First-principles data

Calculations on BaMg₂As₂ (C2/m) with DFT-PBEsol yield a V/N of 26.4 Å^3/atom. Calculations on Cu₃VS₃Se (R3m) (+1.5% uniaxial strain along [11-20]) with WC yield a calculated direct band gap of 1.333 eV. With PET-OMat-S+D3(BJ) (machine-learned potential), we obtain for Sn₂SiS₂Se₄ (P3m1) (at 3 GPa) a V/N of 21.2 Å^3/atom. With DFT-PBEsol, we obtain for Ca₂AuAg (P4/mmm) (remark: without LO-TO splitting) a highest Γ-point phonon frequency of 201 cm⁻¹. Calculations on LiCaZn₄Ga₂Al₂ (C222) with optPBE-vdW yield an electronic density of states near the Fermi level (within about 0.4 eV) of 0.375 states/eV per atom. Calculations on WCo₂Cu (I4/mmm) (on the lattice of WRh2Cu) with hybrid DFT (HSE06) yield an electronic density of states near the Fermi level (within about 0.2 eV) of 0.513 states/eV per atom, a spin polarization near the Fermi level of -43.80 % and a largest on-site spin moment of 1.948 μ_B. Calculations on Nb2O2IBr3 (P1) (+1% uniaxial strain along [010]) with r²SCAN+D3(BJ) yield a total energy per atom referenced to zero strain of 0.740 meV atom⁻¹ and a longitudinal stress in uniaxial tension (+) or compression (−) of 0.984 GPa. Calculations on MgCu₂ZrTe₄ (I4̄2m) with DFT (r2SCAN) yield a CBM effective mass of 0.48 mₑ. With DFT-PBEsol, we obtain for MgZnGa₆ (P4/mmm) an elastic tensor component C33 of 78.04 GPa, an elastic tensor component C44 of 1.25 GPa and an isotropic Poisson ratio (VRH) of 0.454. Calculations on Ag₂AlBS₄ (I4̄) (-1.5% biaxial strain in the (001) plane) with DFT-PBEsol yield a calculated band gap of 2.05 eV. Calculations on CsNaMg₂SbAs (Imm2) with r²SCAN+rVV10 yield a harmonic mean of the directional hole effective masses of 0.569 mₑ. Calculations on TaHfMoRh (P4mm) with DFT (r2SCAN) yield an electronic density of states near the Fermi level (within about 0.2 eV) of 0.498 states/eV per atom, a directionally averaged bare plasma frequency of 3.615 eV, an ω_p (basal plane) of 4.006 eV, a c-axis Drude plasma frequency of 2.668 eV, a direction-averaged ρλ of 20.34 10⁻¹⁶ Ω m² and a ρ_0λ within the basal plane of 16.19 10⁻¹⁶ Ω m².